PET-MAD-S 1.6 (machine-learned potential) run on Hf3NbC3N (#38) finished: E_form = -1.26 eV/atom
HSE06 run on tetragonal scheelite BiVO4, (001) in-plane biaxial strain of +1.6%, no out-of-plane cell relaxation finished: effective mass of electrons = 1.12 m0
PBEsol run on MoPb3S6Se2 (#12) finished: E_form = -0.14 eV/atom
HSE06 run on Ta2Mo5Co (Pmmm) finished: magnetic moment per atom = 0.23 Bohr magnetons per atom
rev-vdW-DF2 run on MnSe (#164), (0001) in-plane biaxial strain of +2%, no out-of-plane cell relaxation finished: calculated Eg = 0.45 eV; vs measured: unstrained MnSe (NaCl type, Fm-3m): band gap = 2.5 eV
PBEsol run on CaTiPb2O6 (F-43m) (remark: doubtful) finished: direction-averaged hole mass mh (harmonic mean) = 1.336 m0
PET-MAD-S 1.6 (machine-learned potential) run on LaPdGa2 (Cmcm) (remark: without LO-TO splitting) finished: top zone-centre optical mode = 195 1/cm
PBEsol run on Nb2MnFeIr2Al2 (P-4m2) finished: lowest ω_opt(Γ) (< 0 if imaginary) = 111.9 1/cm
PBEsol run on LiRhCo2C (P4/mmm) finished: E_form = 0.00 eV/atom
SevenNet-l3i5 (machine-learned potential) run on MgBe2Zn2S5 (#160), (10-10) in-plane biaxial strain of -3% finished: V/N = 17.8 A^3/atom
SevenNet-0 (machine-learned potential) run on InGa4Al2P7 (R3m) finished: E_form = -0.45 eV/atom
MS1 run on Sr3Bi2 (#167) finished: calculated Eg (direct) = 0.782 eV
PBEsol run on Sn3Te4 (#12) (remark: without LO-TO splitting) finished: top zone-centre optical mode = 155 1/cm
PBEsol run on Sr3LaAg4 (#166) finished: V/N = 27.7 A^3/atom
PBEsol run on ordered SnS0.5Se0.5, free-standing 2D crystal finished: mean nearest-neighbour distance = 2.626 Å, z_max − z_min of the atomic positions = 2.760 Å, unit-cell parameter a = 4.127 Å, unit-cell parameter b = 4.224 Å, average nearest-neighbor distance at the 3-coordinate Sn site = 2.752 Å
HSE06 run on In3AlGaPAs4 (C2), -4.5% biaxial strain in the (100) plane finished: calculated Eg (direct) = 1.213 eV, strain energy = 37.73 meV per atom